Calculated properties

* (102)-oriented tetragonal barium copper fluoride Ba2CuF6 surface [I4/mmm, no. 139], outermost layer a half layer of F, subsurface Ba, from the bulk band edges: HSE06 ionization potential 7.0 eV